Calculated properties

formula & symmetry & system & method & remark & result \\
\hline
SiC & P6_3mc & Ta substituting for Si at an a-type threading edge dislocation (TED), 4H polytype, b = 1/3⟨11-20⟩, line direction [0001], slip plane (1-100), lowest-energy core found, defect spacing 10.1 Å along the line & r2SCAN & not checked against measurements & ε(+1/0) − E_VBM,bulk at the core 0.85 eV; +1/0 charge-state transition energy in the bulk crystal, away from the dislocation, referenced to the bulk valence band edge 2.17 eV \\
Si & Fd-3m & H interstitial at the 90° Shockley partial dislocation, Burgers vector 1/6⟨112⟩, line along ⟨110⟩, glide plane (111), core structure: glide set, with the single-period reconstruction, one defect per 15.4 Å of line & r2SCAN & not checked against measurements & ε(+1/0) − E_VBM,bulk at the core 0.16 eV; ε(0/-1) − E_VBM,bulk at the core 0.47 eV; +1/-1 charge-state transition energy in the bulk crystal, away from the dislocation, referenced to the bulk valence band edge 0.56 eV \\